Simulation summary

With r2SCAN+rVV10, we obtain for a P4mm KNbO3(001) ferroelectric capacitor with IrO2-terminated SrIrO3(001) top and bottom electrodes in short circuit (17 cation planes thick, ending in KO, cubic perovskite SrIrO3 strained to fit the film, abrupt single-domain model, at the interface that the polarization points away from) (remark: not checked against measurements) an areal density of contacts from the film's K to the electrode's Ir of 25.4 per nm², a shortest length of contacts from the film's K to the electrode's Ir of 3.39 Å, a mean length of contacts from the film's K to the electrode's Ir of 3.39 Å, an areal density of contacts from the film's K to the electrode's Sr of 6.3 per nm², a shortest length of contacts from the film's K to the electrode's Sr of 3.88 Å and a mean length of contacts from the film's K to the electrode's Sr of 3.88 Å.